First-principles data

| crystal | system | functional | remark | result |
|---|---|---|---|---|
| wurtzite Al0.75Sc0.25N doped with 8.33% La on the cation sites | (0001) film, in-plane biaxial strain +2%, a single quasi-random Al32Sc12La4N48 configuration | HSE06 on r²SCAN+rVV10 geometries | this method missed its lab check | calculated energy band gap (counting any defect levels) 3.65 eV |
| polar orthorhombic (Pca21) Hf0.5Zr0.5O2 with Mg on 3.12% of the cation sites and compensating vacancies on 1.56% of the O sites | (001) film, in-plane biaxial strain -1%, a single quasi-random Zr16Hf15MgO63 configuration | r²SCAN+rVV10 | not checked against measurements | calculated energy band gap (counting any defect levels) 4.13 eV |
| Ge-doped monoclinic ZrO2 (P21/c) with 3.12% of cation sites substituted | zero stress, one Zr31GeO64 special quasirandom structure (SQS) | LDA | not checked against measurements | calculated energy band gap (counting any defect levels) 3.43 eV |
| wurtzite GaN with Y on 16.7% of the cation sites | (0001) film at -1% biaxial strain, one quasi-random Ga40Y8N48 cell, lowest unconstrained path found for polarization reversal in 48 formula units | HSE06 on r²SCAN+rVV10 geometries | - | calculated energy band gap (at the transition state) 3.01 eV |
| polar orthorhombic (Pca21) ZrO2 with Y on 6.25% of the cation sites and compensating vacancies on 1.56% of the O sites | (111) film, -1% biaxial strain, one Zr30Y2O63 SQS, lowest-barrier unconstrained switching path found, 32 f.u. | HSE06 on r²SCAN+rVV10 geometries | - | calculated energy band gap (at the transition state) 5.23 eV |
| polar orthorhombic (Pca21) Hf0.5Zr0.5O2 with Ga on 6.25% of the cation sites and compensating vacancies on 1.56% of the O sites | (111) film, 0% biaxial strain, one Hf15Zr15Ga2O63 SQS, lowest-barrier unconstrained switching path found, 32 f.u. | HSE06 on r²SCAN+rVV10 geometries | - | calculated energy band gap (at the transition state) 5.19 eV |
| stack of α-In2Se3-type Ga2Se3 (fourfold side down), α-In2Se3-type Ga2Se3 (fourfold side down) and α-In2Se3-type Ga2Se3 (fourfold side up) (bottom to top) in AbBcA BcCaB CbAaC stacking | bottom-up stacking notation, uppercase anions | HSE06 on r²SCAN+rVV10 geometries | not checked against measurements | calculated energy band gap 0.60 eV |
| polar orthorhombic (Pca21) Hf0.5Zr0.5O2 with Ni on 6.25% of the cation sites and compensating vacancies on 3.12% of the O sites | zero external stress, one special quasi-random Hf15Zr15Ni2O62 cell, domain-wall-free switching with interchange of the spacer and polar layers | HSE06 on r²SCAN+rVV10 geometries | - | calculated energy band gap (at the transition state) 4.41 eV |